DFT results

With HSE06, we obtain for K2Na2PbO4 (potassium sodium lead oxide) (C2/m) a mean interatomic distance between sodium and its 4 nearest neighbouring atoms of 2.265 Å.
With PBEsol, we obtain for Na2CaBr4 (sodium calcium bromide) (C2/m) a mean interatomic distance between sodium and its 4 nearest neighbouring atoms of 2.898 Å.
With HSE06, we obtain for NaCu3Hg2Ge2S8 (C2) a mean interatomic distance between sodium and its 4 nearest neighbouring atoms of 2.597 Å and a mean interatomic distance between copper and its 4 nearest neighbouring atoms of 2.344 Å.